AgInSn2 (P4/mmm)
functional: HISS
lowest zone-center optical phonon frequency (negative if imaginary): 26.60 1/cm

HfZr₃Au₂ (P4mm)
functional: HSE06
density of states N(E) averaged over approximately EF ± 0.2 eV: 0.314 states/eV per atom

YZrCu₂Ge₂ (P-6m2)
functional: PBEsol
density of states N(E) averaged over approximately EF ± 0.2 eV: 0.342 states/eV per atom
GH: 69.96 GPa
VRH Young's modulus: 174.6 GPa
elastic stiffness c11: 239.9 GPa
elastic stiffness c12: 76.58 GPa
elastic stiffness c13: 78.38 GPa

LuSc₃B₈ (P6/mmm)
functional: PBEsol
density of states N(E) averaged over approximately EF ± 0.4 eV: 0.293 states/eV per atom
GH: 197.6 GPa
VRH Young's modulus: 444.0 GPa
elastic stiffness c11: 495.9 GPa
elastic stiffness c12: 50.41 GPa
elastic stiffness c13: 76.62 GPa